## gas-phase dissociative electron attachment e⁻ + SeH(SiMe3) → Se(SiMe3)⁻ + H
CCSD(T)//ωB97X-D3(BJ) results
remark: not checked against measurements
thermodynamic threshold (T = 0 K): 0.78 eV

## the reaction Pt(CH3)2(cod)* → Pt(CH3)2* + cod* on Si-terminated PtSi(011) (axes b < a < c), cod: 1,5-cyclooctadiene
RPBE//rev-vdW-DF2 results
remark: this method puts whole depositions too far uphill; a pose with a barely broken bond is lower
reaction energy with each species adsorbed separately: -1.72 eV

## Mo2N(001) slab (β phase, Mo/N termination) with Mo(NH)(OH) adsorbed
rev-vdW-DF2 results
Bader charge on the adsorbate (net): -0.60 e
work function change upon adsorption at one adsorbate per 1.08 nm²: -0.42 eV
top harmonic vibrational frequency of the adsorbed species: 3639 1/cm

## tetragonal (P42/nmc) HfO2 with W on 12.5% of the cation sites and compensating vacancies on 6.25% of the cation sites, stress-free, one quasi-random Hf26W4O64 cell
r2SCAN+rVV10 results
remark: not checked against measurements; the tetragonal cell is distorted, and is tetragonal only on average
computed band gap (counting any defect levels): 2.9 eV

## 4H-SiC in #186, magnesium-for-silicon substitution (MgSi), in its lowest form at each charge
DD-r2SCAN results
remark: not checked against measurements
transition level ε(0/−1) measured from the VBM: 0.91 eV
pressure coefficient of ε(0/-1) − EV: 2 meV/GPa
pressure coefficient of EC − ε(0/-1): 1 meV/GPa

## aqueous cleavage of the Si-H bond of Si(SiH3)(PH2)(OH)-H (a cluster model of silicon with phosphorus) by OH⁻, 3 further explicit waters, etchant at 1 mol/L, associative path
PBE0-D3(BJ)/SMD//B3LYP-D4 results
remark: this method missed its lab check
relative Gibbs energy of the post-reaction complex (25 °C, separated reactants as zero): -81.8 kJ mol⁻¹

## atomic H adsorbed on bare β-Si3N4(10-10), coverage 0.76 per nm²
HSE06-D3//r2SCAN+rVV10 results
remark: not checked against measurements
electronic adsorption energy ΔE_ads, exothermic negative: -3.43 eV
adsorption energy with respect to 1/2 H2(g): -1.17 eV

## tetragonal (P42/nmc) ZrO2 with Sc on 3.12% of the cation sites and Ta on 3.12% of the cation sites, stress-free, one quasi-random Zr30ScTaO64 cell
HSE06 on r2SCAN+rVV10 geometries results
remark: the same calculation in r2SCAN+rVV10 missed its lab check
relative energy (polar Pca2_1 phase = 0): 33.9 meV per formula unit

## gaseous GeMe2Br, name: bromodimethylgermanium
ωB97M-V//ωB97X-D3(BJ) results
cation energy change on optimisation from the neutral molecule's geometry: -1.06 eV
anion energy change on optimisation from the neutral molecule's geometry: -0.81 eV

## isolated neutral B–Sr atom pair, lowest electronic state found, relative to the separate atoms
scalar-relativistic Hartree-Fock results
remark: not checked against measurements
V(r = 1.5 Å): 8.215 eV
V(r = 1.6 Å): 6.004 eV
V(r = 1.8 Å): 2.886 eV
V(r = 2 Å): 1.009 eV
V(r = 2.2 Å): -0.018 eV

## hexagonal WC in #187, ruthenium-for-tungsten substitution (RuW), rich limits set by the pure elements or spontaneous vacancies, ignoring other compounds
optB86b-vdW on r2SCAN geometries results
remark: not checked against measurements
solution energy of Ru under W-rich conditions, relative to bulk Ru: 1.22 eV
solution energy of Ru under C-rich conditions, relative to bulk Ru: 0.73 eV

## gas-phase reaction CH3CH(CH3)CHC(CH3)CH3 → CH3CHCHC(CH3)CH3 + CH3
RPBE//PBE0-D3(BJ) results
reaction enthalpy ΔrH at T = 298 K: 249.2 kJ mol⁻¹

## wurtzite ZnO with 66.7% Mg on the cation sublattice, (0001) film at 0% biaxial strain, one quasi-random Mg32Zn16O48 cell
r2SCAN+rVV10 results
Bader charge of Mg (average): 1.73 e
Bader charge of Zn (average): 1.26 e
Bader charge of O (average): -1.58 e

## the reaction AlH(iPr-amd)* → AlH* + iPr-amd* on Al/Ni-terminated NiAl(110), iPr-amd: N,N'-diisopropylacetamidinate
optB88-vdW//rev-vdW-DF2 results
remark: the same calculation in rev-vdW-DF2 missed its lab check; the saddle has no imaginary mode on a rigid slab
reaction barrier measured from the adsorbed reactant: 1.78 eV

## complexation equilibrium [Hg(H2O)6]²⁺ + C2H3O2⁻ ⇌ [Hg(C2H3O2)(H2O)3]⁺ + 3 H2O in water, ligand, in any protonation state: acetate
ωB97M-V/C-PCM//B3LYP-D4 with no outer waters results
remark: the same calculation in ωB97M-V/SMD missed its lab check
log10 of the stability constant at 25 °C: 13.3

## gas-phase reaction Ti(NMe2)3(SMe) → Ti(NMe2)3 + SMe
ωB97M-V//PBE0-D3(BJ) results
remark: not checked against measurements; unsure, as CCSD(T) disagrees
bond dissociation enthalpy at 298 K: 313.9 kJ mol⁻¹
ΔG (298 K, 1 bar): 265 kJ mol⁻¹
ΔG (500 K, 1 bar): 230 kJ mol⁻¹
ΔG (700 K, 1 bar): 195 kJ mol⁻¹

## hexagonal ZrB2 in #191, tungsten-for-zirconium substitution (WZr), rich limits set by the pure elements or spontaneous vacancies, ignoring other compounds
PBEsol on r2SCAN geometries results
remark: not checked against measurements; may not be converged with the cell's size
solution energy of W under Zr-rich conditions, relative to bulk W: 2.66 eV
solution energy of W under B-rich conditions, relative to bulk W: -0.59 eV

## gas-phase dissociation AlCpH⁺ → AlCp⁺ + H
ωB97M-V//ωB97X-D3(BJ) results
remark: not checked against measurements
D(0 K): 3.49 eV

## bare TiN(100) slab, reaction MoCl5 → MoCl4* + Cl* at a full inhibitor layer of acetic acid (bound by AcOH → C2H3O2* + ½ H2; 5.6 per nm²), 1.78 nm² cell
rev-vdW-DF2//r2SCAN+rVV10 results
remark: not checked against measurements; from a constrained structure, not a true saddle; the adsorbed precursor is ionized, so this holds only at about one per cell
activation barrier from the adsorbed state: 2.49 eV

## gas-phase reaction WOCl4(SMe2) → WOCl4 + Me2S
a collision-limit estimate on r2SCAN-D4//PBE0-D3(BJ) results
remark: not checked against measurements
upper limit of log10 k∞ (k∞ in s⁻¹) at 200 °C: 10.9
upper limit of log10 k∞ (k∞ in s⁻¹) at 300 °C: 12.2
upper limit of log10 k∞ (k∞ in s⁻¹) at 400 °C: 13.0

## the gas-phase dissociative electron attachment e⁻ + C2F5Cl → C2F5 + Cl⁻, parent molecule: chloropentafluoroethane
PBE0-D3(BJ)//ωB97X-D3(BJ) results
remark: not checked against measurements
thermodynamic threshold (T = 0 K): -0.01 eV

## C6H6 adsorbed on the silicon-terminated (112) face of tetragonal MoSi2 already carrying 16.9 silicon adatoms per square nanometer, 1.24 nm² cell
r2SCAN+rVV10//rev-vdW-DF2 results
remark: the same calculation in rev-vdW-DF2 missed its lab check on clean surfaces; the surface itself rearranges; the layer rearranges into a lower form than its reference; the layer has a lower arrangement that the search missed
adsorbate binding energy (negative = attractive): -1.00 eV
change in E_ads with respect to the pristine surface (positive = less strongly bound): -0.06 eV

## an adlayer of HCOO on Cu(111), 0.9 nm² cell
optB88-vdW//rev-vdW-DF2 results
average formation energy per adsorbate at a coverage of 1.1 nm⁻², relative to gas-phase H2O, CH4 and H2: 1.22 eV
average formation energy per adsorbate at a coverage of 2.2 nm⁻², relative to gas-phase H2O, CH4 and H2: 1.19 eV
average formation energy per adsorbate at a coverage of 3.3 nm⁻², relative to gas-phase H2O, CH4 and H2: 1.18 eV
average formation energy per adsorbate at a coverage of 4.4 nm⁻², relative to gas-phase H2O, CH4 and H2: 1.18 eV
average formation energy per adsorbate at a coverage of 5.5 nm⁻², relative to gas-phase H2O, CH4 and H2: 1.20 eV
average formation energy per adsorbate at a coverage of 6.7 nm⁻², relative to gas-phase H2O, CH4 and H2: 1.22 eV

## amorphous In-Ga-Zn oxide (In:Ga:Zn = 4:2:3), O atom (bonded to 2 In and 2 Zn; 2.80 Å from the defect) at interstitial H (charge -1; as H on metal; nearest metals Zn at 1.7 Å, Zn at 1.8 Å, In at 2.4 Å, In at 3.2 Å and Ga at 3.2 Å)
LAK on r2SCAN geometries results
remark: such values missed their lab check; a learned potential made the glass; usually not the lowest form at this charge; includes a lasting rearrangement of the glass
¹⁷O quadrupolar coupling constant C_Q: 2.60 MHz